When elpasolite K2LiAlH6 is calculated with DFT-HSE06, the calculated Eg (direct) is 4.10 eV.

We ran DFT-HSE06 on BaSnIr2O6 (R-3) and found that its calculated Eg (direct) is 3.04 eV, its volumetric mass density is 7.72 g/cm³ and its formation energy ΔEcp relative to the most competing phases is 20 meV atom⁻¹.